{"formula": "LiNbS3", "sg": "R3c, #161", "xc": "GGA-PBE", "remark": "without LO-TO splitting", "maximum zone-center phonon frequency (no LO-TO splitting) [cm⁻¹]": 437}
{"formula": "TiBiFe2O6", "sg": "R3, #146", "xc": "GGA-PBE", "magnetization M [μB per atom]": 0.0}